Simulation summary

Formula & Symmetry & Case & Theory & Result \\
\hline
Be$_7$Cd$_{24}$PbO$_{32}$ & #8 & - & HSE06 hybrid DFT & cell volume per atom 13.6 A^3/atom \\
Zn5Se4S & R3m & - & r2SCAN meta-GGA & mass per unit volume 5.07 g/cm3; energy relative to competing phases 8 meV/atom; atomisation energy per atom 2.90 eV per atom \\
Ag$_3$K$_3$As$_2$ & #166 & - & HSE06 hybrid DFT & calculated minimum direct band gap 1.64 eV \\
Li3BaAg & P63/mmc & - & r2SCAN+rVV10 & cell volume per atom 26.0 A^3/atom \\
Ti5Rh6Al & Immm & (121) surface & DFT-LDA & γ$_{surf}$ 2.39 J/m² \\
Mn$_2$SmO$_5$ & #55 & - & r2SCAN+U & G 87 GPa; E 223 GPa \\
Wadsley–Roth WNb$_{12}$O$_{33}$ & - & substitutional Mn on the Nb site ($\mathrm{Mn_{Nb}}$) & the study of a defect (r2SCAN, along one configuration coordinate) & full width at half maximum of the defect emission at 300 K 0.64 eV; Huang-Rhys factor of the defect 13.0 \\
(11-20)-oriented Sn$_6$Fe$_6$Tm surface & #191 & - & r2SCAN meta-GGA & γ$_{surf}$ 1.08 J/m² \\
In$_4$Pd$_4$Sr$_3$ & #71 & - & r2SCAN meta-GGA & net spin moment 0.00 μB per atom \\
Ir$_2$PbO$_6$ & #162 & - & r2SCAN meta-GGA & net spin moment 0.22 μB per atom \\
(001)-oriented In$_2$AgPSe$_2$ surface & #119 & - & r2SCAN+rVV10 & γ$_{surf}$ 0.33 J/m² \\
Al$_2$Co & #225 & - & r2SCAN meta-GGA & E$_f$ -0.19 eV per atom \\
platinum(II) sulfide & #84 & neutral S vacancy ($\mathrm{V_{S}}$), at the S-rich extreme & HSE06 hybrid DFT & defect formation energy 4.16 eV \\
Ta$_4$BS$_5$ & #12 & - & r2SCAN meta-GGA & bulk elastic modulus 93 GPa \\
Y$_2$GeI$_2$ & #166 & - & HSE06+D3 & net spin moment 0.00 μB per atom \\
Ga$_4$AuPd$_3$ & #146 & - & r2SCAN meta-GGA & bulk elastic modulus 138 GPa \\